Calculated properties

- AlBN<sub>2</sub>, sheet: HSE06 E<sub>vac</sub> − E<sub>CBM</sub> 1.66 eV
- HP3-SiS<sub>2</sub>, (110)-oriented surface, d<sub>slab</sub> = 12.0 Å: HSE06@PBE E<sub>vac</sub> − E<sub>CBM</sub> 3.95 eV
- wurtzite CdSe [P6<sub>3</sub>mc, hexagonal], (10-10)-oriented surface, d<sub>slab</sub> = 7.4 Å: HSE06@PBE E<sub>vac</sub> − E<sub>CBM</sub> 4.11 eV [measured: CdSe (P63mc): electron affinity = 4.95 eV (approximate value)]
- Ga<sub>3</sub>AlP<sub>2</sub>As<sub>2</sub> [Cm, monoclinic], (010)-oriented surface, d<sub>slab</sub> = 8.0 Å: PBE E<sub>vac</sub> − E<sub>CBM</sub> 4.05 eV
- InGaN<sub>2</sub> [R3m, rhombohedral], (11-20)-oriented surface, d<sub>slab</sub> = 6.8 Å: HSE06@PBE E<sub>vac</sub> − E<sub>CBM</sub> 4.52 eV
- CsNC [Amm2, orthorhombic], (010)-oriented surface, d<sub>slab</sub> = 14.4 Å: PBEsol E<sub>vac</sub> − E<sub>CBM</sub> 1.53 eV
- CsRbGeF<sub>6</sub> [F-43m, cubic], (110)-oriented surface, d<sub>slab</sub> = 6.4 Å: HSE06@PBE E<sub>vac</sub> − E<sub>CBM</sub> 1.64 eV
- MgCd2ZnS4 [Cm], (010) surface, 6.0 Å film: PBEsol E<sub>vac</sub> − E<sub>CBM</sub> 3.74 eV
- ZrTiO<sub>4</sub> [Pmma, orthorhombic], (100)-oriented surface, d<sub>slab</sub> = 5.8 Å: r²SCAN+rVV10 E<sub>vac</sub> − E<sub>CBM</sub> 4.06 eV
- CdZnSSe [R3m, rhombohedral], (11-20)-oriented surface, d<sub>slab</sub> = 8.1 Å: PBEsol E<sub>vac</sub> − E<sub>CBM</sub> 4.11 eV
- BaLi<sub>2</sub>GeS<sub>4</sub> [I-42m, tetragonal], (100)-oriented surface, d<sub>slab</sub> = 16.7 Å: r²SCAN+D3(BJ) E<sub>vac</sub> − E<sub>CBM</sub> 3.83 eV
- rock-salt TlI, (110)-oriented surface, d<sub>slab</sub> = 12.6 Å: PBE0@PBE E<sub>vac</sub> − E<sub>CBM</sub> 2.71 eV [measured: TlI (Cmcm): electron affinity = 3 eV (p-type)]
- 1T-PtS<sub>2</sub>, sheet, 2L: LDA E<sub>vac</sub> − E<sub>CBM</sub> 5.07 eV
- BiSbSe<sub>2</sub>Te [R-3m, rhombohedral], sheet, 2L: LDA E<sub>vac</sub> − E<sub>CBM</sub> 5.08 eV
- Ge2N2O, (110) film, about 9 Å thick: HSEsol E<sub>vac</sub> − E<sub>CBM</sub> 4.83 eV
- Rh<sub>2</sub>S<sub>3</sub>, (0001) film, ~8 Å thick, outermost Rh replaced by Ir: PBE E<sub>vac</sub> − E<sub>CBM</sub> 5.11 eV
- In<sub>2</sub>GaAsSb<sub>2</sub> [Imm2, orthorhombic], (010)-oriented surface, d<sub>slab</sub> = 20.2 Å: PBE (remark: doubtful: the k-points may have missed a band edge, or a crossing of bands) E<sub>vac</sub> − E<sub>CBM</sub> 4.48 eV
- KF [Fm-3m], (001) surface, 10.6 Å film: HSE06@PBE E<sub>vac</sub> − E<sub>CBM</sub> 0.66 eV
- W<sub>4</sub>Se<sub>7</sub>S [R3m, rhombohedral], sheet, number of layers: 1: PBE+D3(BJ) (remark: doubtful) E<sub>vac</sub> − E<sub>CBM</sub> 3.41 eV
- Mg<sub>3</sub>O<sub>2</sub>Se [P-3m1, trigonal], (11-20)-oriented surface, d<sub>slab</sub> = 9.9 Å: HSEsol E<sub>vac</sub> − E<sub>CBM</sub> 3.74 eV
- BiSbSeTe<sub>2</sub> [C2/m, monoclinic], sheet, 3L: HSE06@PBE E<sub>vac</sub> − E<sub>CBM</sub> 4.39 eV
- wurtzite ZnO [P6<sub>3</sub>mc, hexagonal], (10-10)-oriented surface, d<sub>slab</sub> = 8.4 Å: PBEsol E<sub>vac</sub> − E<sub>CBM</sub> 4.87 eV [measured: electron affinity = 4.6 eV (single crystal, (10-10) face, sputtered and annealed, extrapolated to time zero after annealing, ARUPS)]
- BiTeCl [P6<sub>3</sub>mc, hexagonal], sheet, number of layers: 1: LDA (remark: doubtful) E<sub>vac</sub> − E<sub>CBM</sub> 5.34 eV
- Ge2SSe [Pmc21], sheet, 4 layers: PBE+rVV10L (remark: doubtful) E<sub>vac</sub> − E<sub>CBM</sub> 3.50 eV